Within HSE06 ΔSCF on r²SCAN geometries, an O atom (neighbours Ga at 1.89 Å (which has 5 O), In at 2.12 Å (5 O), In at 2.34 Å (6 O), In at 2.42 Å (4 O); 2.52 Å from the defect) at an O vacancy (charge 0; the missing O was bonded to 2 In, 1 Ga and 1 Zn; nearest metals In at 1.9 Å, Ga at 2.2 Å, Zn at 2.4 Å, In at 2.8 Å and Ga at 3.5 Å) in amorphous indium gallium zinc oxide with an atomic ratio of In:Ga:Zn = 2:3:1 (remark: not checked against measurements; a learned potential made the glass) is found to have an O 1s XPS binding energy shift vs. the mean over O atoms in the defect-free film of 0.16 eV.
Within PBEsol ΔSCF on r²SCAN+rVV10 geometries, an O atom (bonded to C, and to 2 La of the surface) of intact adsorbed acetic acid on unfunctionalized (0001) face of hexagonal La2O3 (coverage 0.83 per nm²) (remark: its lab check passed, but had no case like this; the substrate's O line converged slowly; at best metastable, as a reacted form is lower; a little less sure, as it converged slowly) is found to have a binding energy offset of the oxygen 1s photoemission peak from the substrate's own peak of 1.60 eV.
An O atom (neighbours Ga at 1.84 Å (which has 4 O), In at 2.07 Å (5 O), In at 2.24 Å (6 O)) in amorphous ternary oxide containing indium and gallium in a mole ratio of 1 to 1 (defect-free, quenched sample 6) was studied in HSE06 ΔSCF on r²SCAN geometries (remark: not checked against measurements; a learned potential made the glass), where its O 1s XPS binding energy shift vs. the mean over O atoms in the defect-free film equals 0.01 eV.
Within r²SCAN ΔSCF, an O atom (neighbours Zn at 1.81 Å (which has 3 O), Zn at 1.88 Å (4 O), Zn at 2.06 Å (4 O), Zn at 2.07 Å (4 O); 2.76 Å from the defect) at an O vacancy (charge +2; the missing O was bonded to 1 In and 3 Zn; nearest metals Zn at 2.4 Å, In at 2.4 Å, Zn at 2.5 Å, Zn at 2.7 Å and Zn at 2.9 Å) in amorphous In-Zn oxide (In:Zn = 1:3) (remark: not checked against measurements; a learned potential made the glass; without the cell's charged background, about 0.2 eV higher per unit of positive charge) is found to have an O 1s XPS binding energy shift vs. the mean over O atoms in the defect-free film of 0.71 eV.
An O atom (bonded to 2 Zr at 1.92 to 1.93 Å with an angle of 151°; 2.9 Å from the defect's centre; 2.9 Å into the amorphous ZrO2 from the interface) at an O vacancy (charge 0; 5.7 Å into the amorphous ZrO2 from the interface) in a stack of bilayer of a-ZrO2 on top of a-Al2O3 was studied in HSE06 ΔSCF (remark: atoms' shifts narrowly missed their lab check; one small model of the interface; includes a wider rearrangement of the stack), where its O 1s core-level shift relative to the same atom in the defect-free structure equals 0.10 eV.
The complex formed by magnesium replacing gallium and indium replacing gallium in β-gallium oxide (C2/m) (charge -1, on the Ga site with 6 O at 1.94 to 2.07 Å, atom: O with 2 Ga at 1.84 to 2.01 Å, 1 Mg at 2.07 Å and 1 In at 2.17 Å, 2.1 Å from the defect) was studied in PBEsol ΔSCF on r²SCAN geometries (remark: such values missed their lab check), where its O 1s binding energy shift with respect to the corresponding site in the pristine bulk equals -0.70 eV and its O 1s core-level binding energy shift relative to the average over O sites in the perfect crystal equals -0.59 eV.
An O atom (bonded to 3 Mo at 2.07 to 2.18 Å; 3.3 Å from the defect's centre; 1.3 Å outside the electrode's outer plane) at Ti on Al's site (2.3 Å into the amorphous Al2O3 from the electrode's outer plane) in a stack of Mo(110)/a-Al2O3/Mo(110) (+6.2 O/nm²) was studied in PBEsol ΔSCF on r²SCAN geometries (remark: atoms' shifts narrowly missed their lab check; one small model of the interface; the stack has a lower, rebuilt form; includes a wider rearrangement of the stack; atoms move off their sites), where its O 1s core-level shift relative to the same atom in the defect-free structure equals -0.37 eV, its ΔE_B^initial(O 1s) vs. the same atom without the defect equals 1.16 eV and its ΔE_B^final(O 1s), screening term only, vs. the same atom without the defect equals -1.53 eV.